compound & space group & case & theory & remark & result \\
\hline
one N atom replacing one O atom in a-InGaZnO$_{4}$ & - & original O-site coordination: Ga, Zn and In at 1.84, 1.96 and 2.19 Å, respectively & DD-PBE0 & a learned potential made the glass; not checked against measurements, and a related check on crystals missed; a single hole may be bound too weakly; one site in one model; includes a lasting rearrangement of the glass & (+/0) thermodynamic transition level below the conduction band edge 1.68 eV; (0/-) thermodynamic transition level below the conduction band edge 0.80 eV; (+/0) thermodynamic transition level above the valence band edge 1.85 eV; (0/-) thermodynamic transition level above the valence band edge 2.73 eV \\
dissociative electron attachment to gas-phase AlH$_{3}$(PH$_{3}$) yielding AlH$_{2}$(PH$_{3}$)⁻ + H & - & - & r2SCAN-D4//ωB97X-D3(BJ) & not checked against measurements & thermodynamic threshold energy at 0 K 2.61 eV \\
clean (110) facet of Mo & - & trichloro(cyclopentadienyl)hafnium adsorbed, surface cell area 1.12 nm² & r2SCAN+rVV10 & the adsorbed molecule has a nearly broken bond & molecular adsorption energy (negative if bound) -3.25 eV \\
surface reaction CH$_{3}$C(C)O* → CH$_{3}$CC* + O* on the Si-terminated MnP-type RhSi(011) surface (axes b < a < c) & - & - & harmonic transition-state theory on optB88-vdW//rev-vdW-DF2 & the same calculation in rev-vdW-DF2 missed its lab check on barriers & log10(k$_{f}$/s⁻¹) at 200 °C -0.8; log10(k$_{f}$/s⁻¹) at 300 °C 1.8; log10(k$_{f}$/s⁻¹) at 400 °C 3.6; 300 °C reverse rate constant per site at unit coverages, log10(k/s⁻¹) 6.8 \\
SiH$_{4}$/Ir(111) with 3.1 acac nm⁻² preadsorbed & - & 1.61 nm² cell, acac: acetylacetonate & rev-vdW-DF2 & a pose with a barely broken bond is lower; an adsorbed state may be short-lived; it may split as it lands; the layer has a lower arrangement that the search missed; the search may have missed a lower arrangement of the layer & intra-adsorbate Si–H bond length 1.49 Å \\
Mo((CH$_{3}$)$_{3}$CNH$_{2}$)(NH)* → Mo(NH)* + (CH$_{3}$)$_{3}$CNH$_{2}$* on the Mo/N-terminated β-Mo$_{2}$N(001) surface & - & - & harmonic transition-state theory on rev-vdW-DF2 & this method missed its lab check on barriers; the program warned about an electronic state; no saddle, and the path may rise further & 300 °C reverse rate constant per site at unit coverages, log10(k/s⁻¹) 10.0 \\
gas-phase reaction PCl2(NHtBu) → PCl2 + NHtBu & - & - & PBE0-D3(BJ) & - & P-N internuclear distance to the outgoing ligand in the undissociated reactant 1.657 Å; summed Wiberg-Mayer bond order to the departing ligand 1.05; relaxed stretching force constant of the bond being broken 445 N/m; q$_{Bader}$(LG), reactant (LG = leaving group) -0.64 e; electronic dissociation energy to frozen fragments 337 kJ/mol \\
gas-phase reaction Hf(MeCp)2(CH3)2 + SiH3NHSiH3 → Hf(N(SiH3)2)(MeCp)2(CH3) + CH4 & - & second reactant: a molecular model of an imide bridge; surface modeled: silicon nitride & PBE0-D3(BJ)//ωB97X-D3(BJ) & not checked against measurements & 298 K activation enthalpy for the singlet channel measured from the separated-reactant asymptote 46.1 kJ/mol \\
gas-phase dissociative ionization e⁻ + GeMeCl2 → GeMeCl + Cl⁺ + 2 e⁻ & - & - & CCSD(T)//ωB97X-D3(BJ) & not checked against measurements & thermodynamic threshold energy at 0 K 15.46 eV \\
4H-SiC & - & O$_\text{i}$–O$_\text{C}$ complex, 4H polytype, charge +2, on the C site with 4 Si at 1.88 to 1.90 Å, atom: O with 1 C at 1.46 Å and 1 Si at 1.60 Å, part of the defect & PBEsol ΔSCF on r2SCAN geometries & such values missed their lab check & O 1s core-level binding energy shift relative to substitutional O on the C site in charge state +2 -0.68 eV \\
amorphous SiO2 with 4.1 OH per nm² & - & reaction Ru(tmm)(CO)3 → Ru(tmm)(CO)2* + CO (Ru(tmm)(CO)3 = tricarbonyl(trimethylenemethane)ruthenium) at a full inhibitor layer of trimethoxy(phenyl)silane (bound by SiPh(OMe)3 + H* → SiC8H11O2* + CH4O; 2.1 per nm²), less one molecule per cell,, 1.45 nm² cell, gas at 10 Pa & transition-state theory on rev-vdW-DF2//r2SCAN+rVV10 & not checked against measurements; an unconfirmed saddle; one patch of a glass that a learned potential made; the reference layer relaxed to a lower form; the slab has a lower form; with estimated vibrations & log10 of the forward rate constant from the adsorbed state (s⁻¹) at 250 °C -4.7 \\
gas-phase reaction AsH2(OEt) → AsH3 + MeCHO & - & - & CCSD(T)//PBE0-D3(BJ) & not checked against measurements & reaction enthalpy ΔH$_{r}$ at T = 298 K 38.5 kJ/mol \\
bare a-HfO$_{2}$ & - & reaction MoO2Cl2 → MoO2Cl* + Cl* at a full inhibitor layer of (dimethylamino)trimethylsilane (bound by SiMe3(NMe2) → SiC3H9* + C2H6N*; 0.8 per nm²), 10 Pa gas pressure, 1.19 nm² cell & transition-state theory on rev-vdW-DF2//r2SCAN+rVV10 & not checked against measurements; one patch of a glass that a learned potential made; the product can fall back, so it assumes a further step that takes 1 s; with estimated vibrations & common logarithm of the net per-site reaction rate in s⁻¹ at 250 °C, competition from other reactions ignored -3.4; common logarithm of the net per-site reaction rate in s⁻¹ at 400 °C, competition from other reactions ignored -5.6; common logarithm of the net per-site reaction rate in s⁻¹ at 550 °C, competition from other reactions ignored -6.9 \\
the Al vacancy on fcc Al(210) & - & in a larger cell of 180 sites, ideal cut & DFT (PBEsol) & the same calculation in r2SCAN missed its lab check on pure metals' adatoms; this ideal face wouldn't be stable in equilibrium & migration energy along [001] 0.59 eV; migration energy E$_{m}$ for motion across [001] 0.59 eV \\
[Si(OH)$_{4}$](aq) + C$_{6}$H$_{5}$NO$_{2}$(aq) = [Si(C$_{6}$H$_{4}$NO$_{2}$)(OH)$_{3}$](aq) + H$_{2}$O & - & ligand, in any protonation state: picolinate & LC-ωPBE-D3(BJ)/SMD//B3LYP-D4 with no outer waters & not checked against measurements, and ωB97M-V/SMD's mean absolute error on binding constants is 8.1 log units & decimal logarithm of the equilibrium constant K at 25 °C -3.6 \\
isolated Sc atom on suspended pristine single-layer h-BN & - & - & RPBE on r2SCAN+rVV10 geometries & not checked against measurements; assumes that the spin changes freely & out-of-plane migration barrier through the layer from the landing site 4.57 eV \\
zinc-blende GeSi & F-43m & interstitial Li, ordered model, charge +1, no free-carrier scattering & PBEsol (partly with r2SCAN force constants) + T-matrix and Boltzmann transport & the same calculation in r2SCAN missed its lab check on dopants that give free carriers; the real, disordered material conducts heat much less well & lattice thermal conductivity (LTC) with 1 × 10^17 defects/cm^3 at T = 300 K 109 W/(m K); lattice thermal conductivity κ$_{L}$ (300 K, 1e18 defects/cm³) 109 W/(m K); κ$_{L}$ at 300 K with 1 × 10¹⁹ defects/cm³ 106 W/(m K); κ$_{latt}$(300 K) at a defect concentration of 1×10²⁰ cm⁻³ 91.4 W/(m K); lattice thermal conductivity at 300 K for a defect concentration of 1 × 10²¹ cm⁻³ 55.8 W/(m K) \\
noncentrosymmetric orthorhombic Pca2₁ polymorph of ZrO$_{2}$ & - & (111)-oriented film under +2% epitaxial (biaxial) strain, coherent switching in which polar and spacer layers interchange & DFT-LDA & not checked against measurements & ferroelectric polarization P$_{s}$ along c, half of the total reversal 2P_s 51.2 μC/cm² \\
HfZrO4 & Pc & Pt on Hf's site, net spin 0 μB at charge 0 and 1 μB at charge -1 & HISS & the host also self-traps holes; such values missed their lab check & vertical photoluminescence energy for hole capture at charge -1 1.65 eV; vertical absorption energy for exciting a valence band electron to the defect at charge 0 5.44 eV \\
SiI$_{3}$N(CH$_{3}$)$_{2}$* dissociation to N(CH$_{3}$)$_{2}$* and SiI$_{3}$* on the silicon-terminated (021) surface of C49-phase TiSi$_{2}$ (a < c < b setting) & - & - & RPBE//rev-vdW-DF2 & not checked against measurements; the surface itself rearranges; an adsorbate has partly split & ΔE$_{r}$ (each adsorbed species calculated separately) -0.63 eV \\
the gas-phase dissociative electron attachment e⁻ + Si(CH2SiMe3)Cl3 → SiCl3⁻ + CH2SiMe3 & - & - & PBE0-D3(BJ)//ωB97X-D3(BJ) & not checked against measurements & thermodynamic threshold energy at 0 K 1.14 eV \\
Pca2₁ HfO$_{2}$ with 6.25% B on cation sites, compensated by vacancies on 1.56% of O sites & - & cell and ions relaxed to zero stress, single Hf$_{30}$B$_{2}$O$_{63}$ SQS cell, single-domain state, 1 along the long axis, 3 along P measured from the fluorite phase & r2SCAN meta-GGA & not checked against measurements & piezoelectric stress constant e33 -1.22 C m⁻²; piezoelectric stress constant e31 -1.63 C m⁻²; piezoelectric stress constant e32 -1.40 C m⁻²; piezoelectric stress constant e15 -0.12 C m⁻²; piezoelectric stress constant e24 0.50 C m⁻² \\
gas-phase reaction Al(dmap)I2 → AlI2 + dmap & - & dmap: 1-dimethylamino-2-propoxide & ωB97M(2)//PBE0-D3(BJ) & not checked against measurements & reaction enthalpy Δ$_{r}$H at T = 298 K 590.2 kJ/mol \\
the gas-phase reaction GaH2(NCO) → GaH + HNCO & - & - & CCSD(T)//PBE0-D3(BJ) & not checked against measurements & reaction enthalpy ΔH$_{r}$ at T = 298 K 144.8 kJ/mol \\
amorphous Al2O3 with 7.2 OH per nm² & - & reaction [C2H5O]* + Ru(EtCp)2 → EtCp* + [C2H5O]Ru(EtCp) (Ru(EtCp)2 = bis(ethylcyclopentadienyl)ruthenium) at a full inhibitor layer of ethanol (bound by EtOH + OH* → C2H5O* + H2O; 5.4 per nm²), 1.11 nm² cell, gas at 10 Pa & transition-state theory on ωB97M-V//r2SCAN+rVV10 & not checked against measurements; from a constrained structure, not a true saddle; one patch of a glass that a learned potential made; the slab has a lower form; with estimated vibrations & log10 of the forward rate constant from the adsorbed state (s⁻¹) at 250 °C -35.8 \\
hydrogenated amorphous carbon (a-C:H, 36 at.% H, C$_{96}$H$_{54}$ cell) & - & one H2 molecule, most stable location in one simulation box, center-to-nearest-atom distance in undisturbed glass: 2.8 Å, shortest H···H contact: 2.56 Å & r2SCAN+rVV10 & not checked against measurements; the glass is a bond-switching model & energy of solution from the gas phase (negative if energetically favourable) -0.13 eV; zero-point energy (ZPE) contribution to the energy of solution 0.04 eV \\
CH3F adsorbed on Si-terminated hexagonal MoSi2(10-11) & - & - & rev-vdW-DF2 & - & intra-adsorbate C–H bond length 1.10 Å; intra-adsorbate C–F bond length 1.41 Å \\
He + Zn system (two neutral atoms in free space) & - & lowest electronic state found, classical scattering, repulsive part of the potential, vs. center-of-mass energy & scalar-relativistic MP2 & not checked against measurements & transport cross-section σ$_{tr}$ at E = 100 eV 1.25 Å²; transport cross-section σ$_{tr}$ at E = 300 eV 0.587 Å²; transport cross-section σ$_{tr}$ at E = 1000 eV 0.230 Å²; transport cross-section σ$_{tr}$ at E = 3000 eV 0.0832 Å² \\
gaseous SnH2Br & - & name: bromodihydridotin & ωB97X-D3(BJ) & - & Hirshfeld charge on Sn 0.34 e; Hirshfeld charge on each H atom -0.07 e; Hirshfeld charge on Br -0.19 e; Hirshfeld spin population on the Sn atom 0.73; Hirshfeld atomic spin population of each H 0.08; Hirshfeld spin population on the Br atom 0.10 \\
adsorbate-free α-MoO$_{3}$(010) & - & ligand transfer O* + CF4 → O-CF3* + F*, which hands F to a top Mo atom (originally bonded to 6 O), 1.29 nm² supercell & r2SCAN+rVV10 & not checked against measurements; the slab may be too thin & E$_{ads}$ before reaction (negative = bound) -0.23 eV; ΔE$_{rxn}$ (separated reactants → product) 0.31 eV \\
cubic ZnSe & F$\bar{4}$3m & intrinsic SF on (111), 2% biaxial tensile strain in the plane & r2SCAN meta-GGA & - & dilatation normal to the fault plane 0.03 Å; electron potential-energy step across the fault, towards the cation face 0.032 eV \\
rutile-type TiO$_{2}$ with 1 substitutional Y on the Ti sublattice and 1 interstitial Li per 8-formula-unit cell & - & most stable of the configurations tested, unstressed, P1 space group & DFT (PBEsol) & not checked against measurements & calculated energy gap 2.48 eV \\